Simulation summary

According to HSE06, Ga1 Ge1 K1 S3 Se1 (P1, No. 1) has a formation energy per atom of -0.79 eV atom⁻¹.

According to GGA-PBEsol, Ag2 Pd1 Sc3 (P4/mmm, No. 123) has a formation energy per atom of -0.50 eV atom⁻¹.

At the GGA-PBEsol level, In2GaP2Sb (Cm) shows a formation energy per atom of -0.17 eV atom⁻¹.

According to MS0, Ge2 Ir1 La1 Si1 (I4mm, No. 107) (remark: doubtful: it includes the strain energy of another functional's geometry) has a formation energy per atom of -0.74 eV atom⁻¹.

According to r2SCAN+rVV10, Hg1 O4 W1 Zn1 (Cc, No. 9) has a formation energy per atom of -1.75 eV atom⁻¹.

According to HSE06, CaAg2GaGe (I4mm) has a formation energy per atom of -0.29 eV atom⁻¹.

According to GGA-PBEsol, Au5 F8 In1 (I$\bar{4}$m2, No. 119) has a formation energy per atom of -1.00 eV atom⁻¹.

At the MACE-MPA-0+D3(BJ) (machine-learned potential) level, Ba3 O7 Sn2 (Cmmm, No. 65) shows a formation energy per atom of -2.46 eV atom⁻¹.

At the HSE06 level, ordered AlSb$_{0.2}$As$_{0.8}$ (Immm, No. 71) shows a formation energy per atom of -0.21 eV atom⁻¹.

At the LDA level, Co1 Ru3 (C2/m, No. 12) (remark: doubtful: it includes the strain energy of another functional's geometry) shows a formation energy per atom of 0.16 eV atom⁻¹.

According to vdW-DF, F6 Pb1 Rb2 Zn1 (Fm$\bar{3}$m, No. 225) has a formation energy per atom of -2.93 eV atom⁻¹.

According to optB88-vdW, Au2 La2 O1 S5 (P1, No. 1) has a formation energy per atom of -1.43 eV atom⁻¹.

At the GAM level, Al2 Ca1 Ni2 Pt1 (Cmmm, No. 65) shows a formation energy per atom of -0.39 eV atom⁻¹.

According to GGA-PBEsol, Co2 Rh1 Sn1 (P4/mmm, No. 123) has a formation energy per atom of -0.01 eV atom⁻¹.

At the r2SCAN+D3(BJ)-ATM level, LaAuZnGa2 (I-4m2) shows a formation energy per atom of -0.67 eV atom⁻¹.

At the HSE06 level, GaAlN2 (R3m) (remark: doubtful: it includes the strain energy of another functional's geometry) shows a formation energy per atom of -1.06 eV atom⁻¹.

At the N12 level, Sc6AlN7 (I4/mmm) shows a formation energy per atom of -1.61 eV atom⁻¹.

At the GGA-PBEsol level, Ca2Zn3Se4Te (Imm2) shows a formation energy per atom of -0.97 eV atom⁻¹.

At the HSE06 level, Ni2 Zn3 Zr1 (P6/mmm, No. 191) (remark: doubtful: it includes the strain energy of another functional's geometry) shows a formation energy per atom of -0.31 eV atom⁻¹.

According to r2SCAN+rVV10, Ge1 Se2 Zn1 (R3m, No. 160) has a formation energy per atom of -0.43 eV atom⁻¹.

At the r²SCAN level, Al3 Bi2 Ga2 P3 (Imm2, No. 44) shows a formation energy per atom of -0.29 eV atom⁻¹.

At the HSE06 level, Rh1 Ta1 Ti1 V1 (F$\bar{4}$3m, No. 216) (remark: doubtful: it includes the strain energy of another functional's geometry) shows a formation energy per atom of -0.41 eV atom⁻¹.

According to vdW-DF-cx, Sc2S2Se (R-3m) has a formation energy per atom of -2.03 eV atom⁻¹.

According to HSE06, O4 S1 Te1 (Ima2, No. 46) has a formation energy per atom of -0.97 eV atom⁻¹.

At the r²SCAN level, Cs2 F6 K1 Mo1 (Fm$\bar{3}$m, No. 225) shows a formation energy per atom of -2.95 eV atom⁻¹.

At the r²SCAN level, Al1 Ga2 Ir3 (P4/mmm, No. 123) shows a formation energy per atom of -0.63 eV atom⁻¹.

According to r²SCAN, La2PdCuGe2 (P-6m2) has a formation energy per atom of -0.88 eV atom⁻¹.

At the LDA level, ordered Mg$_{0.5}$Zn$_{0.5}$RhGa (P$\bar{3}$m1, No. 164) shows a formation energy per atom of -0.49 eV atom⁻¹.

According to r²SCAN, ordered SnPbS$_{0.5}$Se$_{1.5}$ (R3m, No. 160) has a formation energy per atom of -0.54 eV atom⁻¹.

At the r2SCAN+D4 level, As1 Ga2 In2 N3 (P3m1, No. 156) shows a formation energy per atom of -0.21 eV atom⁻¹.

According to HSE06, Hf2 N2 O1 (I4/mmm, No. 139) has a formation energy per atom of -2.30 eV atom⁻¹.

According to AM05, Pd1 Pt3 Y2 Zn2 (P3m1, No. 156) has a formation energy per atom of -0.88 eV atom⁻¹.